Calculated properties

Crystal, Space group, Case, Functional, Remark, Result
Ge3Si3N8, Pm, "neutral Ge vacancy (site 1 of 3), 28-atom cell", PBE0, doubtful: the result may have an error that comes from the set-up or the analysis, theoretical gap between filled and empty levels 0.000 eV
Al4NiZn, "I422, #97", -, MACE-MPA-0 (machine-learned potential), -, bulk modulus 108 GPa